K4Pt2SeS3 in C2 by r²SCAN+SOC -> ΔH_f -1.10 eV atom⁻¹
MnRb2Br4 in I4/mmm by r²SCAN+rVV10 (remark: not the ground state) -> total magnetic moment per atom 0.71 μB per atom
BeMg3As2O in P4/mmm by AM05 -> volume 18.6 Å^3/atom
CaBa2O3 in Immm by MACE-MPA-0+D3(BJ) (machine-learned potential) -> ΔH_f -2.80 eV atom⁻¹
FeCa2O3 in P-3m1 by TASK -> total magnetic moment per atom 0.67 μB per atom
MgIn2 in R32 by r²SCAN -> bulk resistivity at room temperature 12.6 micro-ohm cm
Bi2Au3K2Cs in R-3m by GGA-PBEsol -> conduction-band effective mass 0.15 mₑ
Sn2ZrTiAs2 in P4mm by GGA-PBEsol -> lowest optical phonon frequency at Γ (imaginary shown as negative) 23.64 1/cm
ZrRhNiCu in Pmmm by WC -> computed energy band gap 0.00 eV
Al3AuLa3Si2 in P-62m by HSE03 -> volume 22.6 Å^3/atom
BiSbTe3 in P2/m by PET-OMAD-S+D3(BJ) (machine-learned potential) -> lowest optical phonon frequency at Γ (imaginary shown as negative) 41.02 1/cm
RbO2Cl in Cmcm, +1% biaxial strain in the (001) plane by SevenNet-0 (machine-learned potential) (remark: doubtful: it relaxed to a cell whose proportions differ from the given one's by over 8%) -> volume 22.6 Å^3/atom